Calculated properties

## bare RuAl(110) surface, surface Al atom (bonded to 6 Ru and Al, and to F of the adsorbate; 0.2 Å above the adsorbate-free surface's top heavy atom; one of 2 alike) beside intact adsorbed MoF6, adsorbed at a surface density of 1.00 × 10¹⁴ per cm²
r²SCAN ΔSCF on r²SCAN+rVV10 geometries results
remark: its lab check passed, but had no case like this; partly dissociated, with a bond stretched by over 18%; its calibration, in a metal, may not carry over; at best metastable, as a reacted form is lower
BE(Al 2p3/2) relative to the Fermi edge with single-line experimental calibration: 72.35 eV